Computed values

According to DFT-r2SCAN, orthorhombic zirconium aluminum oxide (Zr3AlO) (space group Cmcm) has a formation energy per atom of -1.43 eV per atom.
At the SevenNet-0 (machine-learned potential) level, monoclinic K2IrCl2Br4(001) surface (space group C2/m) (5.8 Å thin film) shows an E_surf of 0.05 J/m2.
According to LAK, the point defect Sc_In in rock-salt InSe (dopant: Sc, 12.5%) (remark: doubtful: the k-mesh, or the interpolation on it, may be too coarse) has an average DOS within approximately ±0.4 eV of the Fermi level of 0.394 states/eV per atom.
At the GAM level, V7Al (space group Cmmm) shows an average DOS within approximately ±0.4 eV of the Fermi level of 1.289 states/eV per atom.
At the TM level, the neutral point defect V_W in rhombohedral tungsten ruthenium germanide (WRu3Ge4) (space group R3) (32-site supercell) shows an average DOS within approximately ±0.4 eV of the Fermi level of 0.560 states/eV per atom.
At the DFT-r2SCAN level, cubic BaSrAl4 intermetallic (space group F-43m) shows an average DOS within approximately ±0.4 eV of the Fermi level of 0.472 states/eV per atom.
At the DFT-HSE06 level, monoclinic Ga4P3Sb(010) surface (space group Cm) (4.0 Å thin film) shows a mean nearest-neighbour distance of 2.333 Å, a slab thickness d between the centres of the outermost atoms of 3.255 Å and a minimum interatomic distance of 2.289 Å.
At the PET-OMat-S (machine-learned potential) level, the (110) surface of Fe5PtPdNi3 (space group P4mm) (7.3 Å film) shows an E_surf of 2.16 J/m2.